Computed values

Crystal & Symmetry & System & Theory & Cell length a [angstrom] & Unit cell dimension b [angstrom] & c-axis lattice parameter [angstrom] & ρ [g/cm³] & Nearest-neighbor distance averaged over all atoms [angstrom] & Minimum first-shell distance around N [angstrom] \\
\hline
YScIn2N4 & Cm, no. 8 & under biaxial strain of -2% in the (100) plane & r²SCAN & 11.10 & 3.261 & 5.596 & 6.963 & 2.280 & 2.228 \\